Calculated properties

| Crystal | Space group | Functional | Remark | Result |
|---|---|---|---|---|
| In2ZnMg8 | Immm | DFT-r2SCAN | - | zz component of the Zn electric-field-gradient tensor in its principal axis system -2.13 ×10²¹ V/m²; Zn-site field-gradient asymmetry parameter 0.53; Zn NQCC (absolute value) 6.30 MHz; highest Zn NQR frequency 1.80 MHz; zz component of the In electric-field-gradient tensor in its principal axis system -2.33 ×10²¹ V/m²; In-site field-gradient asymmetry parameter 0.59 |
| FeAgTlCl5 | C2/c | r2SCAN+U+rVV10 | - | largest on-site spin moment (sphere-integrated) 3.87 Bohr magnetons |
| Ca5Sb3 | P63/mcm | r2SCAN+rVV10 | - | intensity reflection coefficient at 450 nm 39 %; intensity reflection coefficient at 550 nm 40 %; intensity reflection coefficient at 633 nm 36 %; intensity reflection coefficient at 650 nm 36 % |
| PbS2C2N2 | C2/c | r2SCAN + spin-orbit coupling | - | spin splitting of the valence band 0.00 meV; valence-band spin-splitting coefficient α 0.00 eV Å; conduction-band spin splitting 0.00 meV; spin-splitting coefficient α for conduction electrons 0.00 eV Å |
| C12H8MnN10 | P-1 | r2SCAN+rVV10 | - | zz component of the Mn electric-field-gradient tensor in its principal axis system -1.43 ×10²¹ V/m²; Mn-site field-gradient asymmetry parameter 0.88; Mn NQCC (absolute value) 11.4 MHz; highest Mn NQR frequency 3.08 MHz |
| C10S2Cl6 | Pc | r2SCAN + spin-orbit coupling | - | spin splitting of the valence band 1 meV; conduction-band spin splitting 0.00 meV |
| RhBaSbF | P4/nmm | DFT-r2SCAN | - | DOS(EF) (with SOC) 0.35 per eV per atom |
| GaAg2Sc | P63/mmc | DFT-r2SCAN | - | zz component of the Sc electric-field-gradient tensor in its principal axis system -0.98 ×10²¹ V/m²; Sc-site field-gradient asymmetry parameter 0.00; Sc NQCC (absolute value) 5.21 MHz; highest Sc NQR frequency 1.12 MHz; zz component of the Ag electric-field-gradient tensor in its principal axis system -1.86 ×10²¹ V/m²; Ag-site field-gradient asymmetry parameter 0.00 |
| CeBa2Li2O5 | C2/m | DFT-HSE06 | - | computed energy gap 4.02 eV |
| VPaFe2O8 | I-4m2 | r2SCAN+U | - | mh (∥ ab) 1.1 m0; hole eff. mass (c direction) 4.2 m0 |
| Ca3AgSn2 | Pnma | DFT-r2SCAN | - | Ag–Sn nearest-neighbor distance 2.83 Å; Ca–Ag nearest-neighbor distance 3.16 Å; Ca–Sn nearest-neighbor distance 3.25 Å |
| RuSmGe | P4/nmm | DFT-r2SCAN | - | Sm 5d partial density of states at the Fermi level per eV per Sm atom 0.91; Ru 4d partial density of states at the Fermi level per eV per Ru atom 0.67; Ge 4s partial density of states at the Fermi level per eV per Ge atom 0.011; Ge 4p partial density of states at the Fermi level per eV per Ge atom 0.33 |
| InCuNi2 | I4/mmm | DFT-r2SCAN | - | average volume per atom 12.9 Å³ per atom |
| LiVSeS | P63mc | DFT-r2SCAN | - | mean Bader atomic volume of lithium 3.5 Å3; mean Bader atomic volume of vanadium 10.3 Å3; mean Bader atomic volume of selenium 26.9 Å3; mean Bader atomic volume of sulfur 24.7 Å3 |
| MgTaPt2 | P4/mmm | DFT-r2SCAN | metallic, and in good metals electrons carry most of the heat | carrier thermal conductivity at 300 K according to the Wiedemann–Franz law 76 W/mK; B/G 1.84; speed of longitudinal sound waves 4.44 km/s; shear sound velocity 2.49 km/s; Debye-averaged speed of sound 2.77 km/s; T_Debye 329 K; theoretical minimum κL 0.83 W/mK |
| V5Mo3 | Cmmm | DFT-r2SCAN | - | formation energy per atom -0.09 eV atom⁻¹ |
| CsLa2AgSe4 | Cmcm | r2SCAN+rVV10 | - | mh* along a 0.77 m0; hole eff. mass (c direction) 2.2 m0; hole effective mass along b 3.7 m0 |
| CrMgNa2H6 | P4/mmm | DFT-r2SCAN | - | absorptive part of the interband relative permittivity at 3 eV 0.61; absorptive part of the interband relative permittivity at 5 eV 3.7 |
| C15H11FN2O3S | P-1 | r2SCAN+rVV10 | - | electron effective mass mn* (density of states) 5.8 m0; Nc at 300 K 3.5e+20 cm⁻³; energy separation between the two lowest conduction bands 0.11 eV; hole effective mass 26 m0; mh* (DOS) 12 m0; 300 K effective density of valence-band states NV 1e+21 cm⁻³ |
| Na3Ce3InS8 | R-3m | DFT-HSE06 | - | computed energy gap 1.25 eV |
| Ti4AgGaC2 | P63/mmc | DFT-r2SCAN | - | mean net atomic charge of Ti from Bader analysis 1.50 e; mean net atomic charge of Ag from Bader analysis -0.86 e; mean net atomic charge of Ga from Bader analysis -0.95 e; mean net atomic charge of C from Bader analysis -2.09 e |
| AcNdK2O4 | P2/m | DFT-r2SCAN | - | electron effective mass mn* (density of states) 1.0 m0; Nc at 300 K 2.7e+19 cm⁻³; energy separation between the two lowest conduction bands 0.05 eV; hole effective mass 1.4 m0; mh* (DOS) 1.7 m0; 300 K effective density of valence-band states NV 5.3e+19 cm⁻³ |
| BaSe3 | Cmcm | r2SCAN+rVV10 | - | hole eff. mass (c direction) 0.18 m0; mh* along a 0.78 m0; hole effective mass along b 1.4 m0 |
| Sc3Pd2PtGa3 | P-62m | DFT-r2SCAN | - | mean imaginary part of the interband dielectric function from 800 to 2500 nm 26 |